In experiments on HfSiSe (P4/nmm), the density is 8.65 g/cm³ (tetragonal, X-ray density). According to r²SCAN+rVV10, HfSiSe (#129) has a density of 8.74 g/cm³, an energy above competing phases of -62 meV/atom, a cohesive energy of 5.86 eV/atom and a states at Fermi level of 0.08 per eV per atom.
At the r2SCAN level, Ba₂AuBi (#225) shows a volume of 36.4 Å³/atom.